First-principles data

Task: estimate the PBEsol on HSE06 geometries result for Ru on Hf's site in monoclinic HfO2 [P21/c] (charge +1, spin 3/2, about C1 symmetry).
Answer: net spin on all the Hf atoms 0.06 electrons, net spin on all the O atoms 1.02 electrons and net spin on all the Ru atoms 1.92 electrons

Task: estimate the PBEsol on HSE06 geometries result for a vacancy of Hf in HfSiO4 [I41/amd] (charge +1, spin 1/2, about C1 symmetry) (remark: the state is in doubt).
Answer: net spin on all the Hf atoms -0.01 electrons, net spin on all the O atoms 1.02 electrons and net spin on all the Si atoms -0.01 electrons

Task: estimate the r2SCAN on HSE06 geometries result for a zirconium–oxygen divacancy (V_Zr–V_O) in HZO [Pc, #7] (polar orthorhombic phase, Hf and Zr in alternate (001) planes, charge -1, spin 1/2, on the O site with 1 Hf and 2 Zr at a mean 2.11 Å, about C1 symmetry) (remark: this charge is never the stable one).
Answer: net spin on all the Hf atoms -0.02 electrons, net spin on all the O atoms 1.03 electrons and net spin on all the Zr atoms -0.01 electrons